{"formula": "interstitial oxygen near the interface between SiO₂ and Si(110)", "case": "depth 1.2 Å into Si measured from interface 2, 2 Si neighbours bonded at charge 0, 2 Si at charge -2, Fermi energy at the Si VBM, O₂-molecule reference", "xc": "HISS", "remark": "one site in one model; not checked against measurements", "E_f (q = 0) [eV]": -3.81}